Simulation summary

r²SCAN predicts that the (201) surface of Sr2Al2SiO7 (P-421m) has an IP of 6.02 eV.